First-principles data

Q: What does r2SCAN+rVV10 give for a free-standing (100) film of 2 cation layers cut from polar orthorhombic (Pca21) Hf0.5Zr0.5O2 (polar axis c, Hf and Zr in alternate planes, with 2 H2O taken up on each face per 26 Å² cell) (remark: not checked against measurements)?
A: The mean M–(μ_2-O) bond distance on the face with positive bound charge is 2.01 Å, the average Bader charge of O_2c on the P+ surface is -1.26 e, the mean M–(μ_3-O) bond distance on the face with positive bound charge is 2.14 Å, the average Bader charge of O_3c on the P+ surface is -1.35 e, the mean M–(μ_4-O) bond distance on the face with positive bound charge is 2.18 Å and the average Bader charge of O_4c on the P+ surface is -1.33 e.

Q: What does r2SCAN+rVV10 give for a free-standing (111) film of 5 cation layers cut from rhombohedral (R3) HfO2 (indexed on a 5.1 × 5.1 × 5.1 Å cell, with 4 H2O taken up on each face per 44 Å² cell, faces named by its polarization as cut) (remark: not checked against measurements; the film left that phase as it relaxed, and what it became depends on the search)?
A: The mean bond length of oxygen with 2 cation neighbours on the negatively polarised face is 2.04 Å, the mean Bader charge on O atoms coordinated to 2 cations on the negatively poled surface is -1.32 e, the mean bond length of oxygen with 3 cation neighbours on the negatively polarised face is 2.10 Å, the mean Bader charge on O atoms coordinated to 3 cations on the negatively poled surface is -1.32 e, the mean bond length of oxygen with 4 cation neighbours on the negatively polarised face is 2.20 Å and the mean Bader charge on O atoms coordinated to 4 cations on the negatively poled surface is -1.35 e.